DFT results

| Formula | System | Functional | Remark | Lower limit of the common logarithm of the Co(0001)-to-SiOCH uptake-rate ratio at 150 °C | Upper limit of log10 of the uptake rate on Co(0001) over that on SiOCH at 150 °C |
|---|---|---|---|---|---|
| Co(0001) (bare) versus SiOCH, represented by methylated amorphous SiO2 with 2.8 Si–CH3 and 1.4 OH per nm² | initial uptake of bis(ethylcyclopentadienyl)ruthenium after the inhibitor (dimethylamino)trimethylsilane (100 Pa; a layer with a one-molecule gap in each cell wherever it stays, which leaves SiOCH with none), gas-phase precursor at a pressure of 10 Pa | transition-state theory on rev-vdW-DF2//r²SCAN+rVV10 (no better than guessing on published processes) | this method missed its lab check on sticking probabilities; first steps on ideal surfaces, not a film's selectivity; one patch of a glass that a learned potential made; the limits are for a further step that takes 1 s or no time; the slab may have a lower form; this approach missed its lab check on selectivity; uptake on Co(0001) is rough; uptake on SiOCH may be too high | 15.8 | 18.7 |